Simulation summary

SrY2O4 (Pnma) | DD-r2SCANH with spin-orbit coupling | energy by which the lowest direct gap exceeds the band gap with the DD-r2SCANH functional: 0.00 eV
β-SeO2 (Pmc21) | DD-r2SCANH with spin-orbit coupling | energy by which the lowest direct gap exceeds the band gap with the DD-r2SCANH functional: 0.24 eV
sodium zinc aluminum sulfide (NaZn2AlS4) (I-42m, no. 121) | DD-r2SCANH with spin-orbit coupling | energy by which the lowest direct gap exceeds the band gap with the DD-r2SCANH functional: 0.00 eV
magnesium molybdenum nitride (Mg3MoN4) (Pmn21, no. 31) | DD-r2SCANH with spin-orbit coupling | energy by which the lowest direct gap exceeds the band gap with the DD-r2SCANH functional: 0.07 eV
lanthanum gold oxide (La4Au2O9) (Pbcn, no. 60) | DD-r2SCANH with spin-orbit coupling | energy by which the lowest direct gap exceeds the band gap with the DD-r2SCANH functional: 0.01 eV
o'-P2O5 (Pnma, no. 62) | DD-r2SCANH | energy by which the lowest direct gap exceeds the band gap with the DD-r2SCANH functional: 0.00 eV
ordered CaSe0.75S0.25 (R3m, no. 160) | DD-r2SCANH with spin-orbit coupling | energy by which the lowest direct gap exceeds the band gap with the DD-r2SCANH functional: 0.00 eV
ordered Mg0.5Hg0.5Te (R3m, no. 160) | DD-r2SCANH with spin-orbit coupling | energy by which the lowest direct gap exceeds the band gap with the DD-r2SCANH functional: 0.00 eV
CaGeTe2 (Pm, no. 6) | DD-r2SCANH with spin-orbit coupling | energy by which the lowest direct gap exceeds the band gap with the DD-r2SCANH functional: 0.07 eV
Cu2In2SeS3 (C2, no. 5) | DD-r2SCANH with spin-orbit coupling | energy by which the lowest direct gap exceeds the band gap with the DD-r2SCANH functional: 0.00 eV
gallium zirconium oxide (Ga2ZrO5) (Pnma, no. 62) | DD-r2SCANH with spin-orbit coupling | energy by which the lowest direct gap exceeds the band gap with the DD-r2SCANH functional: 0.03 eV
Mg8ZnN6 (P63/mcm) | DD-r2SCANH with spin-orbit coupling | energy by which the lowest direct gap exceeds the band gap with the DD-r2SCANH functional: 0.00 eV
zinc indium sulfide (Zn2In2S5) (P63mc, no. 186) | DD-r2SCANH with spin-orbit coupling | energy by which the lowest direct gap exceeds the band gap with the DD-r2SCANH functional: 0.00 eV
Na2Ca2TeO6 (C2/m) | DD-r2SCANH with spin-orbit coupling | energy by which the lowest direct gap exceeds the band gap with the DD-r2SCANH functional: 0.16 eV
thallium aluminum telluride (TlAlTe2) (I4/mcm, no. 140) | DD-r2SCANH with spin-orbit coupling | energy by which the lowest direct gap exceeds the band gap with the DD-r2SCANH functional: 0.01 eV
Cd4Al6O12Te (I-43m) | DD-r2SCANH with spin-orbit coupling | energy by which the lowest direct gap exceeds the band gap with the DD-r2SCANH functional: 0.00 eV
barium thulium oxide (Ba4Tm6O13) (Iba2, no. 45) | DD-r2SCANH (remark: 4f levels left out) | energy by which the lowest direct gap exceeds the band gap with the DD-r2SCANH functional: 0.00 eV
Mg2Cd2Te3Se (C2) | DD-r2SCANH with spin-orbit coupling | energy by which the lowest direct gap exceeds the band gap with the DD-r2SCANH functional: 0.00 eV
lanthanum titanium oxide (La2TiO5) (Pnma, no. 62) | DD-r2SCANH with spin-orbit coupling | energy by which the lowest direct gap exceeds the band gap with the DD-r2SCANH functional: 0.14 eV
ordered Mg0.8Hg0.2Se (R3m, no. 160) | DD-r2SCANH with spin-orbit coupling | energy by which the lowest direct gap exceeds the band gap with the DD-r2SCANH functional: 0.00 eV
tetragonal LaVO4 | DD-r2SCANH with spin-orbit coupling | energy by which the lowest direct gap exceeds the band gap with the DD-r2SCANH functional: 0.05 eV
melilite-type Sr2ZnSi2O7 | DD-r2SCANH with spin-orbit coupling | energy by which the lowest direct gap exceeds the band gap with the DD-r2SCANH functional: 0.43 eV
Sc2WO6 (P42/mnm) | DD-r2SCANH with spin-orbit coupling | energy by which the lowest direct gap exceeds the band gap with the DD-r2SCANH functional: 0.00 eV
hexagonal InGaO3 (P63/mmc) | DD-r2SCANH with spin-orbit coupling | energy by which the lowest direct gap exceeds the band gap with the DD-r2SCANH functional: 0.22 eV
Cd2GeI6 (R-3m) | DD-r2SCANH with spin-orbit coupling | energy by which the lowest direct gap exceeds the band gap with the DD-r2SCANH functional: 0.21 eV
Ba3V2O8 (R-3m) | DD-r2SCANH with spin-orbit coupling | energy by which the lowest direct gap exceeds the band gap with the DD-r2SCANH functional: 0.18 eV
TmCuO2 (P3m1) | DD-r2SCANH (remark: 4f levels left out) | energy by which the lowest direct gap exceeds the band gap with the DD-r2SCANH functional: 0.12 eV
half-Heusler TiPdSn (F-43m) | DD-r2SCANH with spin-orbit coupling | energy by which the lowest direct gap exceeds the band gap with the DD-r2SCANH functional: 0.77 eV
ordered Ga0.75Al0.25Sb (P-43m, no. 215) | DD-r2SCANH with spin-orbit coupling | energy by which the lowest direct gap exceeds the band gap with the DD-r2SCANH functional: 0.04 eV
half-Heusler ZrPtSn | DD-r2SCANH with spin-orbit coupling | energy by which the lowest direct gap exceeds the band gap with the DD-r2SCANH functional: 0.96 eV
gallium tin oxide (Ga4SnO7) (Pmn21, no. 31) | DD-r2SCANH with spin-orbit coupling | energy by which the lowest direct gap exceeds the band gap with the DD-r2SCANH functional: 0.35 eV
CuIn3P2S2 (P-4m2, no. 115) | DD-r2SCANH with spin-orbit coupling | energy by which the lowest direct gap exceeds the band gap with the DD-r2SCANH functional: 0.00 eV